Relaxed structures from a DFT study of InAlP2 (P-4m2) with Be on 12.5% of the Al sites (1.4×10²¹ cm⁻³); ordered alloy, periodic array of neutral dopants, at the undoped r2SCAN lattice

They can include metastable forms, forms that only their symmetry keeps from distorting, and reference structures, such as a clean host or a free molecule. Many lattices were held, and may come from another functional.

A doped cell (Al7BeIn8P16), relaxed in r2SCAN on the undoped crystal's lattice:
{"group": "I-42m", "cell": {"a": 11.36, "c": 11.388}, "sites": [["Al", "2b", 0, 0, 0.5], ["Al", "4c", 0, 0.5, 0], ["Al", "8i", 0.2474, 0.2474, 0.0015], ["Be", "2a", 0, 0, 0], ["In", "16j", 0.0021, 0.2469, 0.2468], ["P", "8i", 0.1184, 0.1184, 0.1063], ["P", "8i", 0.1256, 0.1256, 0.6142], ["P", "16j", 0.1249, 0.3743, 0.3856]]}
